Simulation summary

the gas-phase dissociative ionization e⁻ + AlCl(NMe2) → AlCl + NMe2⁺ + 2 e⁻ / r²SCAN-D4//ωB97X-D3(BJ) (remark: not checked against measurements; a ground state's spin is unsure; the ion is taken intact, though it has a lower isomer) / 0 K thermochemical threshold energy 10.63 eV
Al3 Ni1 (space group #62), hop of a host Al atom into an adjacent Al vacancy, migration between crystallographically equivalent aluminum sites (8d) 2.73 Å apart, Δr = (0.16, 0.11, 0.5) in reduced coordinates / r²SCAN (remark: not checked against measurements) / migration barrier 0.37 eV
short-circuited Mo(110)/Hf0.5Zr0.5O2(001)/Mo(110) capacitor with a polar Pca2_1 film, 8 cation planes thick, ordered alloy, bcc Mo strained to fit the film, abrupt single-domain model, polarization counted from cubic fluorite, with 1/2 O added for each outermost cation at its top interface, polarized toward the top interface, planes counted from the interface that the polarization points away from / r²SCAN+rVV10 (remark: not checked against measurements) / out-of-plane polar offset Δz(cation–anion) at cation plane 2 0.27 Å / out-of-plane polar offset Δz(cation–anion) at cation plane 3 0.29 Å / out-of-plane polar offset Δz(cation–anion) at cation plane 4 0.29 Å / out-of-plane polar offset Δz(cation–anion) at cation plane 5 0.29 Å / out-of-plane polar offset Δz(cation–anion) at cation plane 6 0.29 Å / out-of-plane polar offset Δz(cation–anion) at cation plane 7 0.29 Å
non-crystalline In–Ga–Zn oxide with [In]:[Ga]:[Zn] = 1:1:2, In atom (bonded to 6 O; 3.86 Å from the defect) at an O vacancy (charge 0; the missing O was bonded to 2 Ga and 1 Zn; nearest metals Ga at 1.6 Å, Ga at 1.6 Å, Zn at 2.4 Å, Zn at 3.2 Å and Zn at 3.6 Å) / HSE06 on r²SCAN geometries (remark: such values missed their lab check, which had only other elements; a learned potential made the glass) / C_Q (e²qQ/h) of ¹¹⁵In -257 MHz
an isolated pair of neutral Cl and Sb atoms, lowest electronic state found, relative to the separate atoms / scalar-relativistic MP2 (remark: not checked against measurements) / potential energy of interaction with the atoms 1.5 Å apart 17.55 eV / potential energy of interaction with the atoms 1.6 Å apart 10.09 eV / potential energy of interaction with the atoms 1.8 Å apart 1.795 eV / potential energy of interaction with the atoms 2 Å apart -1.635 eV / potential energy of interaction with the atoms 2.2 Å apart -2.800 eV
N at the Σ5 (210)[001] symmetric tilt grain boundary in fcc Cu, interstitial, 7.0 solute atoms per nm² / r²SCAN / nearest-neighbor N-Cu distance (shortest) 1.81 Å / N solute Bader net charge -1.27 e / solute-induced expansion normal to the boundary (relative to the clean boundary) 0.41 Å
bare NiSi(010), in the setting Pnma, whose b is the shortest axis / r²SCAN+rVV10 (remark: the thin slab distorts; the surface is metastable, as it has a lower form) / εd (surface-layer Ni, EF = 0) -1.93 eV
pristine Cu2O(111), ordered monolayer of the phosphonic acid C11H25O4P (R-PO(OH)2 → RPO3H* + H*, R = 11-hydroxyundecyl, H* on a surface anion), packing density 3.23 molecules/nm², 1 per supercell / rev-vdW-DF2 (remark: a non-stoichiometric surface may be more stable; includes a rearrangement of the surface) / number of gauche defects in the chains 0 per cell / mean number of surface anchoring bonds 1 per molecule / O_ads–Cu_surf bond distance 1.85 Å
diamond cubic Si (space group Fd-3m), Sn on Si's site next to interstitial Si, charge +1, spin 1/2, about Cs symmetry, nucleus: Si with 5 Si at 2.34 to 2.45 Å, 2.44 Å from the atom with the most spin / DD-PBE0 on HSE06 geometries (remark: this charge is never the stable one) / atomic spin population (Voronoi partitioning) 0.046 electrons
one H2O molecule on free-standing pristine hexagonal bilayer SiO2 / transition-state theory on HSE06-D3(BJ) on r²SCAN+rVV10 geometries (remark: not checked against measurements; rough, by a factor of ten or more; no tunnelling) / log10 of the crossing frequency in s⁻¹ through a single pore from the gas at 1 bar, 25 °C -0.8 / log10 of the crossing frequency in s⁻¹ through a single pore from the gas at 1 bar, 400 °C 2.4
wurtzite AlN, Ge_N center, charge 0, spin 1/2, about C1 symmetry, nucleus: N with 4 Al at 1.88 to 1.91 Å, 3.14 Å from the atom with the most spin, mean of 2 alike / HSE / ¹⁴N principal hyperfine coupling constant (smallest in magnitude) 9.45 MHz / ¹⁴N HFC principal value Aii (second largest in magnitude) 9.50 MHz / largest-magnitude principal value of the ¹⁴N hyperfine tensor 20.5 MHz / core polarisation term of the ¹⁴N isotropic HFCC -3.50 MHz
ordered InAs0.25P0.75 (space group #215), Ge_P center, chemically ordered alloy / DD-RSH-CAM (remark: not converged with the cell's size; this method missed its lab check on levels) / ZPL position for electron capture by a center of charge 0 0.94 eV / relaxation energy for electron capture in charge state 0 0.24 eV / ⟨ħω⟩ (e⁻ capture, initial q = 0) 22 meV / lower limit on the Huang–Rhys factor for electron capture by a center of charge 0 11.3 / classical barrier for nonradiative electron capture in the 0 charge state 0.50 eV / emission maximum assuming radiative electron capture by a center of charge 0 0.70 eV